tetragonal BiThTe(0 0 1) in P4/nmm was studied in DFT-r2SCAN (remark: on (001), O next to Th, H to Te), where its DFT-r2SCAN reaction barrier for H2O dissociation from the adsorbed molecular precursor equals 1.11 eV, its energy barrier for dissociating gaseous H2O on the surface (r²SCAN) equals 0.27 eV, its r2SCAN dissociative adsorption energy of H2O (adjacent fragments) equals -0.16 eV and its DFT-r2SCAN transition-state energy for bond cleavage in H2O equals 0.27 eV. tetragonal niobium tetratelluride in P4/mcc was studied in r2SCAN+rVV10, where its mass per unit volume equals 6.80 g/cm³, its ΔE vs. competing phases equals 18 meV/atom, its crystal binding energy relative to isolated atoms equals 3.72 eV/atom and its DOS at the Fermi level equals 0.29 per eV per atom. Within DFT-r2SCAN, triclinic Sc7ZrW12O48 in P1 is found to have a net magnetization of 0.00 μB/atom. tetragonal Sc2TaCo5B2 in P4/mbm was studied in revTPSS, where its net magnetization equals 0.00 μB/atom. Within r2SCAN+rVV10, orthorhombic La3Pd5Si in Imma is found to have a bulk modulus of 97 GPa. orthorhombic Zn2AlO2N in Cmc21 was studied in DFT-r2SCAN, where its G equals 66 GPa and its Young's modulus E equals 175 GPa. orthorhombic samarium scandate in Pnma was studied in DFT-r2SCAN, where its G equals 89 GPa and its Young's modulus E equals 230 GPa. orthorhombic Cs2AgNbS4(0 1 2) in Fddd was studied in DFT-r2SCAN, where its γ_surf equals 0.18 J/m2.